DFT results

With r²SCAN, we obtain for Ti (hcp) bicrystal with a (10$\bar{1}$4) symmetric tilt boundary, rotation axis [1$\bar{2}$10] (remark: not checked against measurements; r2SCAN puts another bulk phase lower; the work of separation may be too high; may not be converged; may depend on the cell's size) an ideal work of separation of 3.54 J m⁻².